DFT results

## orthorhombic Ti3MoZn2 (space group Cmmm, #65)
N12 results
ΔHf: -0.18 eV/atom

## Ge3Cl8 (space group P21/c)
r2SCAN+rVV10 results
ΔHf: -0.91 eV/atom

## trigonal TaNbVN3 (space group P3m1, #156)
DFT-PBEsol results
ΔHf: -1.33 eV/atom

## Cu2AlGaSeTe3 (space group Cm)
DFT (r2SCAN) results
ΔHf: -0.42 eV/atom

## monoclinic Na10CuAgAs4 (space group P2/m, #10)
DFT-PBEsol results
ΔHf: -0.35 eV/atom

## W2RuIr (space group C2/m)
MS-B86bl results
remark: doubtful: it includes the strain energy of another functional's geometry
ΔHf: -0.13 eV/atom

## tetragonal ordered InP0.8Sb0.2 (space group I-4m2, #119)
DFT (r2SCAN) results
ΔHf: -0.31 eV/atom

## trigonal ZrRh3Zn2 (space group P-3m1, #164)
hybrid DFT (HSE06) results
remark: doubtful: it includes the strain energy of another functional's geometry
ΔHf: -0.87 eV/atom

## rhombohedral BaBi2O4 (space group R-3m, #166)
r2SCAN+rVV10 results
remark: doubtful: it includes the strain energy of another functional's geometry
ΔHf: -1.81 eV/atom

## monoclinic Sr2LaTaO6 (space group C2/m, #12)
DFT (r2SCAN) results
ΔHf: -3.40 eV/atom

## CaScSb (space group I4/mmm)
MACE-MPA-0 (machine-learned potential) results
ΔHf: -0.83 eV/atom

## PdCoSb4 (space group P21/c)
hybrid DFT (HSE06) results
ΔHf: -0.22 eV/atom

## Ba2SrGa (space group P4/mmm)
r2SCAN+SOC results
ΔHf: -0.22 eV/atom

## triclinic CaAsSe3 (space group P1, #1)
MS-B86bl results
remark: doubtful: it includes the strain energy of another functional's geometry
ΔHf: -0.77 eV/atom

## triclinic Ni2Nb4S8Te3Se (space group P1, #1)
DFT-PBEsol results
remark: doubtful: it includes the strain energy of another functional's geometry
ΔHf: -0.78 eV/atom

## orthorhombic CaO2 (space group Pna21, #33)
PBEsol+D3(BJ) results
remark: doubtful: it includes the strain energy of another functional's geometry
ΔHf: -2.27 eV/atom
experiment: CaO2 (C11, I4/mmm): formation enthalpy -652.7 kJ/mol (298.15 K)